First-principles data

Within rev-vdW-DF2, the reaction Ru(CH3NC(CH2)NCH3)(Me-amd)(CO)2* → Ru(Me-amd)(CO)2* + CH3NC(CH2)NCH3* on Ru(10-11) (Me-amd: N,N'-dimethylacetamidinate) (remark: this method missed its lab check) is found to have a reaction barrier measured from the adsorbed reactant of 0.72 eV. Within rev-vdW-DF2, the decomposition of surface-bound C₂H₅ to surface-bound CH₃CH and hydrogen adatom on Mo(110) (remark: this method missed its lab check) is found to have a reaction barrier measured from the adsorbed reactant of 0.59 eV.